First-principles data

With r2SCAN+D3(BJ), we obtain for La2BiO2 in I4/mmm a density of states within about 0.4 eV of the Fermi level of 0.165 states/eV per atom.

Calculations on a neutral native Sr interstitial (Sr(i)) in Mg2 O7 Sr1 Ti2 in Imm2 (24-atom supercell, elemental reference states) with r2SCAN+D3(BJ) (remark: doubtful: it includes the strain energy of another functional's geometry) yield a formation energy of 3.8 eV.

With MS1, we obtain for the (010) surface of Al1 Na1 Se2 in C2/c (8.8 Å thick layer) an ionization potential of 6.1 eV.

With HSE06, we obtain for Al2 Se1 Si1 in I-42d (remark: doubtful: it includes the strain energy of another functional's geometry) a formation energy of -0.4 eV per atom.

With PBEsol, we obtain for the (100) surface of In1 Pd2 Tb2 in P4/mbm (3.8 Å thick layer) a mean distance to the nearest neighbour of 2.696 Å, a distance between the film's outermost nuclei of 2.659 Å and a shortest distance between two atoms of 2.672 Å.

Calculations on Au1 Ni1 Sb10 Sn8 in Cmmm with PBEsol yield a volume of 27 Å³ per atom.

With PBEsol, we obtain for the (001) surface of RbHgBr3 in C2/m (20.4 Å film) an electron affinity of 4.0 eV.

Calculations on the (100) surface of Pb2CdS3 in Imm2 (4.2 Å film) with LDA (remark: doubtful: it includes the strain energy of another functional's geometry) yield a surface energy of 0.4 J/m².